- surface-fluorinated bixbyite In<sub>2</sub>O<sub>3</sub>(111) (F coverage: 3.4 atoms/nm²), ligand transfer F* + SiCl4 → Cl* + SiFCl3, which hands Cl to a top In atom (originally bonded to 3 O and 3 F), 1.78 nm² supercell: r²SCAN+rVV10 r(Cl–In) for the newly formed bond, product 2.62 angstrom
- unsupported (110) nanosheet comprising 3 cationic layers of m-Hf<sub>0.5</sub>Zr<sub>0.5</sub>O<sub>2</sub> (P21/c), bare, with alternating planes of hafnium and zirconium: HSE06 on r²SCAN+rVV10 geometries (remark: not checked against measurements) bulk energy of the parent phase with respect to monoclinic P21/c bulk 0.1 meV per cation
- two-atom system of uncharged Kr and Zr in free space, most stable electronic state found: scalar-relativistic r²SCAN E(next) − E(lowest) for the electron configurations found at R = 0.3 Å 0.43 eV, E(next) − E(lowest) for the electron configurations found at R = 0.45 Å 0.83 eV, E(next) − E(lowest) for the electron configurations found at R = 0.5 Å 0.27 eV, E(next) − E(lowest) for the electron configurations found at R = 0.6 Å 0.28 eV, E(next) − E(lowest) for the electron configurations found at R = 0.7 Å 0.46 eV, E(next) − E(lowest) for the electron configurations found at R = 0.8 Å 0.21 eV
- Lu-doped wurtzite AlN with Lu on 8.33% of cation sites, film orientation (0001), 0% biaxial strain, Al<sub>44</sub>Lu<sub>4</sub>N<sub>48</sub> simulation cell, one quasi-random structure: r²SCAN+rVV10 volume per cation site 21.61 Å3, c-to-a ratio 1.587, mean wurtzite u value 0.3841, σ<sub>∥</sub> (mean in-plane stress, tensile positive) 0.0 GPa
- gaseous SiCl2(OSiH3)⁺, singlet, cation of: dichloro(siloxo)silicon: ωB97X-D3(BJ) E<sub>ZPE</sub> 0.946 eV, maximum harmonic vibrational wavenumber 2341 cm-1
- gas-phase dissociative ionization e⁻ + Ru(C4H6)(CO)3 → Ru(CO)3 + 1,3-C4H6⁺ + 2 e⁻, ligand: butadiene: B2GP-PLYP-D3(BJ)//ωB97X-D3(BJ) (remark: not checked against measurements) 0 K thermochemical limit for the reaction 11.70 eV
- amorphous-phase Si<sub>2</sub>N<sub>2</sub>O, reaction Si-N + HF → Si-F + H-N of one molecule with one Si-N bond, one bond selected for low E<sub>TS</sub>, r = 1.75 Å, CN(attacked Si) = 4 N, CN(leaving N) = 3 Si, θ(Si–N–Si) = 115° and 154° relative to the bond: r²SCAN+rVV10 (remark: not checked against measurements; a learned potential made the glass) energy of the pre-reaction complex relative to the gas-phase molecule and the bare glass -0.43 eV
- two-atom system of uncharged P and Lu in free space, pair energy minus the sum of the isolated-atom energies, lowest state found: scalar-relativistic Hartree-Fock (remark: not checked against measurements) interatomic potential energy U(r) at r = 1.2 Å 52.52 eV, interatomic potential energy U(r) at r = 1.3 Å 34.79 eV, interatomic potential energy U(r) at r = 1.4 Å 23.42 eV, interatomic potential energy U(r) at r = 1.5 Å 15.72 eV, interatomic potential energy U(r) at r = 1.6 Å 10.44 eV, interatomic potential energy U(r) at r = 1.8 Å 3.943 eV
- c-boron nitride, boron vacancy, charge state -1, S = 1, approximately Cs symmetry: HSE06 spin population summed over all B atoms -0.03 electrons, spin population summed over all N atoms 2.04 electrons
- B1-MgO/B1-BeO (111) superlattice, 1 and 1 cation planes in turn, stress-free, space group R32: r²SCAN+rVV10 (remark: not checked against measurements; the rock-salt cell is probably only metastable; the structure is a saddle, not a minimum) O contribution to the valence band maximum 0.97, O weight at the conduction band minimum (CBM) 0.48, Be weight at the conduction band minimum (CBM) 0.32, Mg weight at the conduction band minimum (CBM) 0.21
- breakdown of Ti(NH)Cl<sub>2</sub> already adsorbed on N/Ti-terminated TiN(100) into TiCl<sub>2</sub>* and NH*: optB88-vdW//rev-vdW-DF2 (remark: this method puts whole depositions too far uphill) ΔE of reaction with adsorbates at infinite separation 1.83 eV
- Si(001)-2×1:H (otherwise fully H-covered) at +3.0% in-plane strain, reaction Cl* + H* → HCl(g) (recombinative desorption) with one atom from each of two neighbouring top atoms that aren't dimerised (SiH-Cl and SiH-H), 2.51 nm² supercell: HSE06-D3(BJ)//r²SCAN+rVV10 (remark: not checked against measurements) ΔE to the non-interacting products (reaction energy) 0.99 eV, reaction energy to the adsorbed products, before desorption 0.83 eV, desorption energy of the volatile product 0.16 eV
- amorphous Si<sub>3</sub>N<sub>4</sub> surface with 4.3 NH<sub>2</sub> nm⁻² and 4.3 NH nm⁻², tetrakis(dimethylamido)hafnium adsorbed on a full inhibitor layer of butyltrihydroxysilane (bound by Si(nBu)(OH)3 + NH2* → SiC4H11O3* + NH3; 3.4 per nm²), less one molecule per cell,, surface cell area 1.16 nm²: transition-state theory on HSE06-D3(BJ)//r²SCAN+rVV10 (remark: not checked against measurements; one patch of a glass that a learned potential made; the reference layer relaxed to a lower form; the slab has a lower form; with estimated vibrations) Arrhenius desorption activation energy of the intact molecule at 250 °C 1.16 eV, log10 of the rate constant for non-dissociative desorption in s⁻¹ at 150 °C 5.3, log10 of the rate constant for non-dissociative desorption in s⁻¹ at 250 °C 8.0, log10 of the rate constant for non-dissociative desorption in s⁻¹ at 350 °C 9.7
- gaseous SnCl2(OH2), name: aquadichlorotin: binary-encounter-Bethe (BEB) theory on Hartree-Fock orbitals with an ωB97M-V threshold (remark: not checked against measurements) Maxwellian-averaged ionization rate coefficient at an electron temperature of 2 eV 3.4e-16 m³/s, Maxwellian-averaged ionization rate coefficient at an electron temperature of 3 eV 2.8e-15 m³/s, Maxwellian-averaged ionization rate coefficient at an electron temperature of 5 eV 1.8e-14 m³/s, Maxwellian-averaged ionization rate coefficient at an electron temperature of 10 eV 9.1e-14 m³/s
- (110) surface of molybdenum with a 2×1 superstructure of oxygen in threefold hollows at half-monolayer coverage, Ru atom (bonded to 4 O) of intact adsorbed RuO4, θ = 0.89 nm⁻²: PBEsol ΔSCF on r²SCAN+rVV10 geometries (remark: its lab check passed, but had no case like this; partly dissociated, with a bond stretched by over 18%; its calibration, in a metal, may not carry over; at best metastable, as a reacted form is lower; a bond of the surface opens; less sure for a transition metal in a compound) Fermi-referenced Ru 3d5/2 XPS binding energy calibrated to a single measured peak 281.01 eV
- rutile cell of 8 TiO<sub>2</sub> formula units in which hafnium replaces 5 of the titanium atoms, one quasi-random cell, stress-free, space group Imm2: r²SCAN+rVV10 (remark: not checked against measurements) mean bond distance around Hf 2.074 angstrom, shortest Hf–ligand distance 2.040 angstrom, effective co-ordination number of hafnium 6, largest hafnium shift from the ideal position 0.06 angstrom, mean bond distance around Ti 1.957 angstrom, shortest Ti–ligand distance 1.852 angstrom
- amorphous phase of In-Ga-Zn-O with 1:3:2 cation stoichiometry, O atom (bonded to 1 In and 2 Ga; 3.81 Å from the defect) at an O vacancy holding one H (charge +1; as H on metal; the missing O was bonded to 1 In, 1 Ga and 1 Zn; nearest metals Zn at 1.8 Å, In at 2.2 Å, Ga at 2.7 Å, Zn at 3.3 Å and Zn at 3.7 Å): HSE06 on r²SCAN geometries (remark: such values missed their lab check; a learned potential made the glass) C_Q (e²qQ/h) of ¹⁷O 6.29 MHz
- baddeleyite-type hafnium(IV) oxide, carbon substituting for oxygen next to sulfur substituting for oxygen, charge +2, at a 3-fold site of O, C1 symmetry, atom: the defect's C, with 1 O, 1 S and 2 Hf as neighbours: HSE06 at r²SCAN's lattice (remark: the structure may be metastable in r2SCAN) highest local vibrational mode (LVM) frequency with only this atom allowed to move 775 cm-1
- interstitial O in amorphous In-Ga oxide (In:Ga = 3:1), at a site where it rests at charge 0 as a peroxide ion, with O bonded to Ga at 2.03 Å, Ga at 2.03 Å, In at 2.22 Å, and O bonded to In at 2.25 Å, In at 2.29 Å: HSE06 (relaxed in HSE06) (remark: a learned potential made the glass; not checked against measurements, and a related check on crystals missed; one site in one model) (0/−1) thermodynamic transition level below the conduction band edge 0.25 eV, (−1/−2) thermodynamic transition level below the conduction band edge 1.40 eV, (0/−2) thermodynamic transition level above the valence band edge 1.58 eV, (0/−1) thermodynamic transition level above the valence band edge 2.15 eV, (−1/−2) thermodynamic transition level above the valence band edge 1.00 eV
- zinc-blende Ge<sub>0.5</sub>Si<sub>0.5</sub> (space group No. 216), calcium substituting for silicon, chemically ordered cell, 1E20 defects/cc, each of charge -2, Ca relaxes away from the substitutional site, carrier scattering of phonons omitted: PBEsol (partly with r²SCAN force constants) + T-matrix and Boltzmann transport (remark: the same calculation in r2SCAN missed its lab check on dopants that give free carriers; from a small supercell, whose images affect the defect strongly; the real, disordered material conducts heat much less well; rough, as an atom is too loosely held to be harmonic) 200 K lattice thermal conductivity 40.2 W/m·K, 400 K lattice thermal conductivity 24.0 W/m·K, 600 K lattice thermal conductivity 18.3 W/m·K
- H-covered AlN(0001), neutral In atom on Al's site, H on three top atoms in four, 1.00 nm² cell: RPBE//r²SCAN+rVV10 (remark: r2SCAN+rVV10 missed its lab check; includes a rearrangement of the surface) segregation energy from the fifth atomic layer to the top atomic layer (a covered site) (negative if favourable) -1.22 eV, segregation energy from the fifth atomic layer to the top atomic layer (a threefold site) (negative if favourable) -0.63 eV, segregation energy from the fifth atomic layer to the third atomic layer (negative if favourable) 0.02 eV
- reaction Al(CH3CH(CH2)CH3)3* → Al(CH3CH(CH2)CH3)2* + CH3CH(CH2)CH3* on Al-terminated θ-CuAl2(001) precovered with 2.7 CH3CH(CH2)CH3 per nm², supercell area of 1.83 nm²: harmonic transition-state theory on optB88-vdW//rev-vdW-DF2 (remark: the same calculation in rev-vdW-DF2 missed its lab check on clean surfaces' barriers; the layer rearranges into a higher form than its reference, and a lower one may exist; it may split as it lands; the search may have missed a lower arrangement of the layer; no saddle, as the path falls straight to the products; may be too fast, as any rise to the separated fragments isn't counted) log10(k<sub>f</sub>/s⁻¹) at 200 °C 10.6, log10(k<sub>f</sub>/s⁻¹) at 300 °C 11.0, log10(k<sub>f</sub>/s⁻¹) at 400 °C 11.3
- Hf<sub>0.5</sub>Zr<sub>0.5</sub>O<sub>2</sub> (polar orthorhombic Pca2₁) doped with Mg on 3.12% of the cation sublattice and charge-balanced by vacancies on 1.56% of O sites, (111) film with ε<sub>xx</sub> = ε<sub>yy</sub> = +1% in the film plane, one Zr<sub>16</sub>Hf<sub>15</sub>MgO<sub>63</sub> SQS supercell, homogeneous reversal via space group Pbcm, O atoms traversing the cation planes: LDA (remark: the same calculation in r2SCAN+rVV10 missed its lab check; real films switch at far lower fields) forward intrinsic coercive field (maximum-slope estimate from the switching path) 18.2 MV/cm, backward-switching intrinsic E<sub>c</sub>, from the steepest gradient of the energy–polarization path 17.0 MV/cm
- bare Cu(111), reaction thiophene → C4H4S* (with its ring open), 0.88 nm² cell: rev-vdW-DF2//r²SCAN+rVV10 (remark: r2SCAN+rVV10 missed its lab check on barriers) activation energy E<sub>a</sub> referenced to the adsorbed state 0.80 eV, transition-state level, with the zero of energy at the separated reactants 0.22 eV